MACE-MPA-0+D3(BJ) (machine-learned potential) predicts that AlCuTe2 (I-42d, No. 122) has a cell volume per atom of 27.1 A^3/atom.
WC predicts that Sc2GaAlN4 (P4/mmm) (at 4.5 GPa) has a cell volume per atom of 10.1 A^3/atom.
r²SCAN+SOC predicts that CGeTaZr (P-6m2, No. 187) has a cell volume per atom of 15.2 A^3/atom.
PET-OMat-S (machine-learned potential) gives S3SeTe3Zn7 (R3m, No. 160) (remark: without LO-TO splitting) an ω_max(Γ) of 311 cm^-1.
GGA-PBEsol gives BMo (I41/amd, No. 141) ([110], [001] shear strain component = +1.5%) (remark: without LO-TO splitting) an ω_max(Γ) of 674 cm^-1.
GGA-PBEsol gives BaMgCu2P2 (P-3m1) (+0.5% biaxial strain in the (11-20) plane) (remark: without LO-TO splitting) an ω_max(Γ) of 280 cm^-1.
GGA-PBEsol gives AgCuIn2Se4 (I-4, No. 82) ([001], [100] shear strain component = +3%) a lowest q = 0 optical phonon frequency ν_opt (minus sign if imaginary) of 39.44 cm^-1.
HSE gives TiPt2 (I4/mmm) (remark: doubtful: it includes the strain energy of another functional's geometry) a ΔH_f of -1.00 eV atom⁻¹.